Computed values

CsPrZnTe3 (Cmcm) was studied in HSE06 (remark: 4f levels left out), where its computed least direct gap equals 2.07 eV and its computed band gap with spin-orbit coupling equals 1.79 eV. In the lab, it shows a band gap of 2.12 eV (orthorhombic, approximate).
ScIr₃B (Pm3̄m) was studied in r2SCAN, where its net moment equals 0.00 μB/atom.
The (12-32) surface of Sc3GaO6 (R-3) was studied in r2SCAN, where its surface energy equals 1.57 J/m2.
La₂Cu₄Ge₃As (P4mm) was studied in r2SCAN, where its density equals 7.55 g/cm³, its energy above competing phases equals 32 meV/atom, its cohesive energy equals 4.43 eV/atom and its states at Fermi level equals 0.15 per eV per atom.
Within HSE06, BaCaI₄ (P2/c) is found to have a computed least direct gap of 4.79 eV and a computed band gap with spin-orbit coupling of 4.45 eV.
The (100) surface of Sn4Se4Br (I4/m) was studied in RPBE, where its surface energy equals 0.01 J/m2.
MnZr₂N₃ (Immm) was studied in r2SCAN, where its shear modulus equals 142 GPa and its Young's modulus equals 357 GPa.
Within PBEsol, a beta-YAl₃(022̄1) slab (R3̄m) is found to have a surface energy of 1.36 J/m2.
Within r2SCAN, Y₃Ga₃Al (Cmcm) is found to have a net moment of 0.00 μB/atom.
BaSrO₂ (R3̄m) was studied in HSE06 with spin-orbit coupling where it matters, over all directions, where its mean electron mass equals 0.52 m_e.
Within r2SCAN, ScTi₄N₅ (I4/m) is found to have a density of 5.19 g/cm³, an energy above competing phases of 16 meV/atom, a cohesive energy of 6.65 eV/atom and a states at Fermi level of 0.40 per eV per atom.
Fe₂Zn (Fmmm) was studied in r2SCAN, where its energy of formation equals 0.00 eV/atom.
Within r2SCAN, a PuSi(101) slab (Pnma) is found to have a surface energy of 1.30 J/m2.
a Nb₄NiGa(211) slab (P4/mcc) was studied in r2SCAN, where its adsorption energy of whole H2 in r2SCAN equals -0.44 eV.
Within r2SCAN, Sr₂CuVO₃S (P4/nmm) (remark: the magnetic order is undecided) is found to have a net moment of 0.00 μB/atom.
an ε1-Cu₃Ge(011) slab (Pmmn) was studied in r2SCAN, where its surface energy equals 1.11 J/m2.
Within r2SCAN+U+rVV10, CuV₄O₁₁ (Cm) (remark: the magnetic order is undecided) is found to have a largest atomic moment of 0.72 μB, a magnetisation of 0.06 T and a lead of parallel spins over the best other order of 0.0 meV per magnetic atom.
Within r2SCAN, Ni40Si16C (C2/m) (no spin) is found to have a density of 7.60 g/cm³, a cohesive energy of 5.07 eV/atom and a states at Fermi level of 0.492 per eV per atom.
CeB2C (R-3m) was studied in a learned potential, on slabs that it relaxed and DFT didn't, where its mean surface energy of the equilibrium shape, from slabs that a learned potential relaxed and DFT didn't equals 1.87 J/m², its share of the equilibrium shape on its main form of face, from slabs that a learned potential relaxed and DFT didn't equals 34 %, its flatness of the equilibrium shape, from slabs that a learned potential relaxed and DFT didn't equals 1.15, its elongation of the equilibrium shape, from slabs that a learned potential relaxed and DFT didn't equals 1 and its sphericity of the equilibrium shape, from slabs that a learned potential relaxed and DFT didn't equals 0.95.
Ba₃Ge₂B₆O₁₆ (P1̄) was studied in r2SCAN, where its flatness of the equilibrium shape equals 1.209 and its share of the equilibrium shape on its main form of face equals 34 %.
YPd₆Hg₅ (Cmmm) was studied in r2SCAN, where its density equals 13.34 g/cm³, its energy above competing phases equals 27 meV/atom, its cohesive energy equals 2.98 eV/atom and its states at Fermi level equals 0.30 per eV per atom.
Within HSE06, Cu₁₂PtO₄(PO₄)₃ (Cm) is found to have a computed band gap of 0.00 eV.
TaNb (Pm3̄m) was studied in r2SCAN, where its density equals 12.60 g/cm³, its energy above competing phases equals 11 meV/atom, its cohesive energy equals 7.19 eV/atom and its states at Fermi level equals 1.33 per eV per atom.
Al₄Ge₂O₈(OH)F₃ (Pc) was studied in r2SCAN, where its depth of the self-trapped hole's level equals 2.30 eV and its hole self-trapping energy equals 0.945 eV.